Calculated properties

Compound, Case, Theory, Remark, ²⁹Si a_iso [MHz], Silicon-29 dipolar hyperfine coupling constant (A∥ − A_iso)/2 [MHz]
4H-SiC, "O dopant on a C site paired with a Sc dopant on a Si site, 4H polytype, charge 0, spin 1/2, on the hexagonal site of C and the quasi-cubic site of Si, about C1 symmetry, nucleus: Si with 4 C at 1.83 to 1.90 Å, 3.06 Å from the atom with the most spin", r2SCAN on HSE06 geometries, the isotropic part lacks core polarization, -22.3, -0.79